Computed values

Tl3SeF (R-3) was studied in vdW-DF-cx, where its atomic volume equals 28.6 Å³ per atom.